| formula | symmetry | theory | mean hole mass [mₑ] | lab value |
|---|---|---|---|---|
| γ′-GaSe | R3̄m, #166 | r²SCAN+rVV10, averaged at 300 K | 0.36 | GaSe (phase not stated): hole mass = 0.5 m_e (density-of-states, approximate value, p-type, Hall constant) |
| AgCrS₂ | R3m, #160 | r²SCAN+rVV10, averaged at 300 K | 2.03 | - |
| MnAs₂ | I2₁2₁2₁, #24 | r²SCAN+rVV10, averaged at 300 K | 0.57 | - |
| Ge3N4 | I-43d | PBEsol, averaged at 300 K | 1.84 | - |
| CaSnP₂ | I4̄2d, #122 | r²SCAN, averaged at 300 K | 0.59 | - |
| LiMn₂CuAs₂ | Ibam, #72 | r²SCAN, averaged at 300 K | 1.10 | - |
| Ruddlesden-Popper Sr₂TiO₄ | I4/mmm, #139 | r²SCAN+rVV10, averaged at 300 K | 1.71 | - |
| NaBiF₄ | I4₁/a, #88 | r²SCAN, averaged at 300 K | 4.46 | - |